formula; case; functional; shortest nonbonded H···S distance between adsorbate H and surface S [angstrom]
SiMe3(NHSiMe3) adsorbed on a free monolayer of WS2; molecularly adsorbed at 0.72 per nm²; r²SCAN+rVV10; 2.86